- hafnium diselenide (P6_3mc): rVV10 lowest optical-branch frequency at the BZ center (negative for an imaginary mode) 15.55 cm-1